Calculations on the Sn dopant occupying Si site 1 in layer 1 of an amorphous Ti<sub>0.50</sub>(Si,Ge)0.50 contact to Si<sub>0.5</sub>Ge<sub>0.5</sub> (2 Ge and 2 Si nearest neighbors, sample 13) with HSE06 + SOC yield an energy change on segregation from the bulk of 0.11 eV and a change in electron barrier height (ΔΦ<sub>B</sub>,n) of 0.017 eV. With HSE06 + SOC, we obtain for the As-doped a-Ti<sub>0.50</sub>Si<sub>0.50</sub>/Si contact (wide sample 6, dopant on Si site 22 in the film, next to 5 Ti + 2 Si) an energy change on segregation from the bulk of -0.8 eV and a change in electron barrier height (ΔΦ<sub>B</sub>,n) of -0.004 eV. Calculations on S_Si in layer 1 of the a-Ti<sub>0.50</sub>(Si,Ge)0.50/Si<sub>0.5</sub>Ge<sub>0.5</sub> contact (wide sample 3, site 3, coordination: 2 Ti, 2 Ge, 1 Si) with HSE06 + SOC yield an energy change on segregation from the bulk of -2.94 eV and a change in electron barrier height (ΔΦ<sub>B</sub>,n) of 0.009 eV. Calculations on the P impurity occupying Si site 11 in the amorphous Ti<sub>0.50</sub>Si<sub>0.50</sub> contact film on Si (sample 14, neighbouring atoms: 8 Ti and 1 Si) with HSE06 + SOC yield an energy change on segregation from the bulk of -1.35 eV and a change in electron barrier height (ΔΦ<sub>B</sub>,n) of -0.023 eV. Calculations on substitutional S on Si site 4 (1 Co and 4 Si neighbors) in layer 2 of the a-Co<sub>0.50</sub>Si<sub>0.50</sub>/Si interface (sample 2) with r2SCAN (VASP, relaxed) yield an energy change on segregation from the bulk of -1.64 eV, a change in electron barrier height (ΔΦ<sub>B</sub>,n) of -0.550 eV and an added volume ΔV from the dopant of 6.09 Å^3. Calculations on the B dopant occupying Si site 1 in layer 3 of an amorphous Ti<sub>0.50</sub>(Si,Ge)0.50 contact to Si<sub>0.5</sub>Ge<sub>0.5</sub> (1 Ge and 3 Si nearest neighbors, sample 13) with HSE06 + SOC yield an energy change on segregation from the bulk of -0.51 eV and a change in electron barrier height (ΔΦ<sub>B</sub>,n) of 0.290 eV. Calculations on B for Si in plane 3 (site 1, with 4 Si as neighbours) at a contact of amorphous Ti0.50Si0.50 on Si, sample 5 with HSE06 (our DFT code, unrelaxed) yield an energy change on segregation from the bulk of -1.26 eV and a change in electron barrier height (ΔΦ<sub>B</sub>,n) of 0.472 eV. Calculations on the In-doped a-Ti<sub>0.50</sub>Si<sub>0.50</sub>/Si contact (wide sample 4, dopant on Si site 22 in the film, next to 8 Ti + 2 Si) with HSE06 (VASP, unrelaxed) yield an energy change on segregation from the bulk of -0.69 eV and a change in electron barrier height (ΔΦ<sub>B</sub>,n) of -0.002 eV. With r2SCAN (our DFT code, on VASP's structure, k points: 4), we obtain for the Al dopant occupying Si site 2 in layer 2 of an amorphous Ti<sub>0.50</sub>(Si,Ge)0.50 contact to Si<sub>0.5</sub>Ge<sub>0.5</sub> (2 Ge and 2 Si nearest neighbors, sample 3) an energy change on segregation from the bulk of -0.52 eV and a change in electron barrier height (ΔΦ<sub>B</sub>,n) of 0.220 eV. With HSE06 (our DFT code, unrelaxed), we obtain for As for Ge in plane 4 (site 6, with 2 Ge and 2 Si as neighbours) at a contact of amorphous Ti0.50(Si,Ge)0.50 on Si0.5Ge0.5, wide sample 6 an energy change on segregation from the bulk of -0.73 eV and a change in electron barrier height (ΔΦ<sub>B</sub>,n) of -0.534 eV. Calculations on the Sb dopant occupying Si site 2 in layer 3 of an amorphous Ti<sub>0.50</sub>(Si,Ge)0.50 contact to Si<sub>0.5</sub>Ge<sub>0.5</sub> (2 Ge and 2 Si nearest neighbors, sample 12) with r2SCAN (our DFT code, on VASP's structure, k points: 4, spin orbit: False) yield an energy change on segregation from the bulk of -0.82 eV and a change in electron barrier height (ΔΦ<sub>B</sub>,n) of -0.870 eV. With HSE06 + SOC, we obtain for a-Ti<sub>0.50</sub>(Si,Ge)0.50/Si<sub>0.5</sub>Ge<sub>0.5</sub> (contact sample 2, dopant: P on Ge, plane 4, site 3, NN: 1 Ge, 3 Si) an energy change on segregation from the bulk of -0.6 eV and a change in electron barrier height (ΔΦ<sub>B</sub>,n) of -0.485 eV.